Calculated properties

| Formula | Space group | Case | Method | Result |
|---|---|---|---|---|
| TaRe | Pm-3m, cubic | compare: elements | DFT-LDA | volume in LDA 15.64 Å³ per atom; formation energy in LDA -0.398 eV per atom |
| Fe2VAl | Fm-3m, cubic | compare: elements | DFT-LDA | volume in LDA 10.89 Å³ per atom; formation energy in LDA -0.459 eV per atom |
| Fe3B2 | P4/mbm, tetragonal | compare: mixture | DFT-LDA | volume in LDA 8.05 Å³ per atom; formation energy in LDA -0.286 eV per atom; largest moment on an atom in LDA 1.54 μB |